{"compound": "vanadium trialuminide (Al3V)", "space_group": "I4/mmm", "system": "off-center substitutional Cl at the Al site, Al site, Wyckoff position 4d, Al3Ti-type (D0_22)", "method": "RPBE", "remark": "not checked against measurements; it's magnetic in only some functionals", "formation energy relative to that of Cl's most stable site (extreme Al-rich limit, where a native defect costs no energy) [eV]": 2.28, "formation energy relative to that of Cl's most stable site (extreme V-rich limit, where a native defect costs no energy) [eV]": 0.12, "formation energy relative to that of Cl's most stable site (chemical potentials midway between their two extremes) [eV]": 0.89}
{"compound": "intermetallic Cu2Al3", "space_group": "P-3m1", "system": "off-center substitutional Cl at the Cu site", "method": "DFT-PBEsol", "remark": "not checked against measurements", "formation energy relative to that of Cl's most stable site (extreme Cu-rich limit, where a native defect costs no energy) [eV]": 0.03, "formation energy relative to that of Cl's most stable site (extreme Al-rich limit, where a native defect costs no energy) [eV]": 0.00, "formation energy relative to that of Cl's most stable site (chemical potentials midway between their two extremes) [eV]": 0.00}
{"compound": "Al3Zr", "space_group": "I4/mmm", "system": "Cl on Al's site, the 4c Al site, D023 structure", "method": "DFT-PBEsol", "remark": "not checked against measurements", "formation energy relative to that of Cl's most stable site (extreme Al-rich limit, where a native defect costs no energy) [eV]": 2.28, "formation energy relative to that of Cl's most stable site (extreme Zr-rich limit, where a native defect costs no energy) [eV]": 0.22, "formation energy relative to that of Cl's most stable site (chemical potentials midway between their two extremes) [eV]": 0.55}
{"compound": "intermetallic Al4Ca", "space_group": "I4/mmm", "system": "Cl_Ca", "method": "DFT-PBEsol", "remark": "not checked against measurements", "formation energy relative to that of Cl's most stable site (extreme Al-rich limit, where a native defect costs no energy) [eV]": 0.00, "formation energy relative to that of Cl's most stable site (extreme Ca-rich limit, where a native defect costs no energy) [eV]": 1.86, "formation energy relative to that of Cl's most stable site (chemical potentials midway between their two extremes) [eV]": 0.56}
{"compound": "copper (Cu)", "space_group": "Fm-3m", "system": "Cl_Cu", "method": "DFT-PBEsol", "remark": "not checked against measurements", "formation energy relative to that of Cl's most stable site [eV]": 0.00}
{"compound": "calcium disilicide (CaSi2)", "space_group": "R-3m", "system": "off-center substitutional Cl at the Si site, Wyckoff 6c site of Si, shortest interatomic distance 2.43 Å (to Si)", "method": "DFT-PBEsol", "remark": "not checked against measurements; it's magnetic in only some functionals", "formation energy relative to that of Cl's most stable site (extreme Ca-rich limit, where a native defect costs no energy) [eV]": 0.38, "formation energy relative to that of Cl's most stable site (extreme Si-rich limit, where a native defect costs no energy) [eV]": 1.91, "formation energy relative to that of Cl's most stable site (chemical potentials midway between their two extremes) [eV]": 0.38}
{"compound": "Cu3Al", "space_group": "Pmmn", "system": "interstitial Cl, with the a axis shorter than b", "method": "DFT-r2SCAN", "remark": "not checked against measurements; a host atom left its site as it relaxed; may not be converged with the cell's size", "formation energy relative to that of Cl's most stable site (extreme Cu-rich limit, where a native defect costs no energy) [eV]": 2.32, "formation energy relative to that of Cl's most stable site (extreme Al-rich limit, where a native defect costs no energy) [eV]": 1.94, "formation energy relative to that of Cl's most stable site (chemical potentials midway between their two extremes) [eV]": 2.05}
{"compound": "Al3Lu", "space_group": "Pm-3m", "system": "Cl on Lu's site", "method": "RPBE", "remark": "not checked against measurements", "formation energy relative to that of Cl's most stable site (extreme Al-rich limit, where a native defect costs no energy) [eV]": 0.00, "formation energy relative to that of Cl's most stable site (extreme Lu-rich limit, where a native defect costs no energy) [eV]": 2.83, "formation energy relative to that of Cl's most stable site (chemical potentials midway between their two extremes) [eV]": 1.17}
{"compound": "pentatungsten trisilicide (W5Si3)", "space_group": "I4/mcm", "system": "off-center substitutional Cl at the W site, W on Wyckoff site 16k", "method": "RPBE", "remark": "not checked against measurements", "formation energy relative to that of Cl's most stable site (extreme W-rich limit, where a native defect costs no energy) [eV]": 0.05, "formation energy relative to that of Cl's most stable site (extreme Si-rich limit, where a native defect costs no energy) [eV]": 0.00, "formation energy relative to that of Cl's most stable site (chemical potentials midway between their two extremes) [eV]": 0.00}
{"compound": "yttrium monosilicide (YSi)", "space_group": "Cmcm", "system": "off-center substitutional Cl at the Y site", "method": "DFT-r2SCAN", "remark": "not checked against measurements", "formation energy relative to that of Cl's most stable site (extreme Y-rich limit, where a native defect costs no energy) [eV]": 5.82, "formation energy relative to that of Cl's most stable site (extreme Si-rich limit, where a native defect costs no energy) [eV]": 0.00, "formation energy relative to that of Cl's most stable site (chemical potentials midway between their two extremes) [eV]": 2.32}
{"compound": "rhodium silicide (RhSi)", "space_group": "P2_13", "system": "off-center substitutional Cl at the Rh site", "method": "DFT-PBEsol", "remark": "not checked against measurements", "formation energy relative to that of Cl's most stable site (extreme Rh-rich limit, where a native defect costs no energy) [eV]": 3.55, "formation energy relative to that of Cl's most stable site (extreme Si-rich limit, where a native defect costs no energy) [eV]": 0.00, "formation energy relative to that of Cl's most stable site (chemical potentials midway between their two extremes) [eV]": 1.23}
{"compound": "trimolybdenum silicide (Mo3Si)", "space_group": "Pm-3n", "system": "Cl_Si", "method": "RPBE", "remark": "not checked against measurements", "formation energy relative to that of Cl's most stable site (extreme Mo-rich limit, where a native defect costs no energy) [eV]": 0.00, "formation energy relative to that of Cl's most stable site (extreme Si-rich limit, where a native defect costs no energy) [eV]": 2.32, "formation energy relative to that of Cl's most stable site (chemical potentials midway between their two extremes) [eV]": 0.59}
{"compound": "gold (Au)", "space_group": "Fm-3m", "system": "Cl_Au", "method": "RPBE", "remark": "not checked against measurements", "formation energy relative to that of Cl's most stable site [eV]": 0.00}
{"compound": "hafnium disilicide (HfSi2)", "space_group": "Cmcm", "system": "Cl_Si, Wyckoff 4c site of Si, shortest interatomic distance 2.58 Å (to Si)", "method": "RPBE", "remark": "not checked against measurements", "formation energy relative to that of Cl's most stable site (extreme Hf-rich limit, where a native defect costs no energy) [eV]": 0.00, "formation energy relative to that of Cl's most stable site (extreme Si-rich limit, where a native defect costs no energy) [eV]": 0.00, "formation energy relative to that of Cl's most stable site (chemical potentials midway between their two extremes) [eV]": 0.00}
{"compound": "intermetallic Al3Hf", "space_group": "I4/mmm", "system": "Cl_i, D0_22 structure", "method": "DFT-PBEsol", "remark": "not checked against measurements; a host atom left its site as it relaxed; may not be converged with the cell's size", "formation energy relative to that of Cl's most stable site (extreme Al-rich limit, where a native defect costs no energy) [eV]": 1.74, "formation energy relative to that of Cl's most stable site (extreme Hf-rich limit, where a native defect costs no energy) [eV]": 2.02, "formation energy relative to that of Cl's most stable site (chemical potentials midway between their two extremes) [eV]": 1.65}
{"compound": "Al8Mo3", "space_group": "C2/m", "system": "Cl on Al's site, the 4i Al site whose nearest neighbor is Al at 2.68 Å, cell with β = 101°", "method": "DFT-r2SCAN", "remark": "not checked against measurements; may not be converged with the cell's size", "formation energy relative to that of Cl's most stable site (extreme Al-rich limit, where a native defect costs no energy) [eV]": 2.57, "formation energy relative to that of Cl's most stable site (extreme Mo-rich limit, where a native defect costs no energy) [eV]": 0.05, "formation energy relative to that of Cl's most stable site (chemical potentials midway between their two extremes) [eV]": 0.66}
{"compound": "Al2Lu", "space_group": "Fd-3m", "system": "interstitial Cl", "method": "DFT-r2SCAN", "remark": "not checked against measurements", "formation energy relative to that of Cl's most stable site (extreme Al-rich limit, where a native defect costs no energy) [eV]": 2.24, "formation energy relative to that of Cl's most stable site (extreme Lu-rich limit, where a native defect costs no energy) [eV]": 1.60, "formation energy relative to that of Cl's most stable site (chemical potentials midway between their two extremes) [eV]": 1.08}
{"compound": "copper dialuminide (CuAl2)", "space_group": "I4/mcm", "system": "Cl_i", "method": "DFT-PBEsol", "remark": "not checked against measurements", "formation energy relative to that of Cl's most stable site (extreme Cu-rich limit, where a native defect costs no energy) [eV]": 0.36, "formation energy relative to that of Cl's most stable site (extreme Al-rich limit, where a native defect costs no energy) [eV]": 0.00, "formation energy relative to that of Cl's most stable site (chemical potentials midway between their two extremes) [eV]": 0.14}
{"compound": "Ni5Al3", "space_group": "Cmmm, #65", "system": "Cl on the Al site, the Al 4j position (a < b)", "method": "RPBE", "remark": "not checked against measurements", "formation energy relative to that of Cl's most stable site (extreme Ni-rich limit, where a native defect costs no energy) [eV]": 0.01, "formation energy relative to that of Cl's most stable site (extreme Al-rich limit, where a native defect costs no energy) [eV]": 0.35, "formation energy relative to that of Cl's most stable site (chemical potentials midway between their two extremes) [eV]": 0.01}
{"compound": "Al3Y", "space_group": "P63/mmc", "system": "off-center Cl on Y's site", "method": "DFT-PBEsol", "remark": "not checked against measurements", "formation energy relative to that of Cl's most stable site (extreme Al-rich limit, where a native defect costs no energy) [eV]": 0.00, "formation energy relative to that of Cl's most stable site (extreme Y-rich limit, where a native defect costs no energy) [eV]": 3.93, "formation energy relative to that of Cl's most stable site (chemical potentials midway between their two extremes) [eV]": 1.90}
{"compound": "OsSi", "space_group": "Pm-3m", "system": "Cl on Si's site", "method": "RPBE", "remark": "not checked against measurements", "formation energy relative to that of Cl's most stable site (extreme Os-rich limit, where a native defect costs no energy) [eV]": 0.00, "formation energy relative to that of Cl's most stable site (extreme Si-rich limit, where a native defect costs no energy) [eV]": 1.74, "formation energy relative to that of Cl's most stable site (chemical potentials midway between their two extremes) [eV]": 0.00}
{"compound": "ZrSi", "space_group": "Cmcm", "system": "interstitial Cl", "method": "RPBE", "remark": "not checked against measurements", "formation energy relative to that of Cl's most stable site (extreme Zr-rich limit, where a native defect costs no energy) [eV]": 4.50, "formation energy relative to that of Cl's most stable site (extreme Si-rich limit, where a native defect costs no energy) [eV]": 2.15, "formation energy relative to that of Cl's most stable site (chemical potentials midway between their two extremes) [eV]": 2.75}
{"compound": "nickel monoaluminide (NiAl)", "space_group": "Pm-3m", "system": "Cl_Ni", "method": "DFT-r2SCAN", "remark": "not checked against measurements", "formation energy relative to that of Cl's most stable site (extreme Ni-rich limit, where a native defect costs no energy) [eV]": 0.90, "formation energy relative to that of Cl's most stable site (extreme Al-rich limit, where a native defect costs no energy) [eV]": 0.00, "formation energy relative to that of Cl's most stable site (chemical potentials midway between their two extremes) [eV]": 0.00}
{"compound": "PtAl2", "space_group": "Fm-3m", "system": "interstitial Cl", "method": "DFT-PBEsol", "remark": "not checked against measurements; a host atom left its site as it relaxed", "formation energy relative to that of Cl's most stable site (extreme Pt-rich limit, where a native defect costs no energy) [eV]": 1.83, "formation energy relative to that of Cl's most stable site (extreme Al-rich limit, where a native defect costs no energy) [eV]": 3.02, "formation energy relative to that of Cl's most stable site (chemical potentials midway between their two extremes) [eV]": 2.43}